Task: estimate the RS-DDH result for the gadolinium gallium oxide GdGa$_{3}$O$_{6}$ in R3 (+2.4% uniaxial strain along [0001], other dimensions held).
Answer: largest local magnetic moment (spin contribution) 6.842 μ_B

Q: What does rev-vdW-DF2 give for ordered Mg$_{0.4}$Zn$_{0.4}$Cd$_{0.2}$O in Cm?
A: The ΔE$_{f}$ is -1.98 eV atom⁻¹.

Task: estimate the BEEF-vdW result for CaCu4As2 in R-3m (+6.75% shear strain between [0001] and [1-100]).
Answer: N(E) within ~0.2 eV of E$_{F}$ 0.167 states/eV per atom, energy relative to the unstrained structure 4.639 meV per atom and shearing stress 1.353 GPa

Task: estimate the r2SCAN+D4 result for Na$_{6}$OS$_{2}$ in P-3m1.
Answer: average volume per atom 18.2 Å3/atom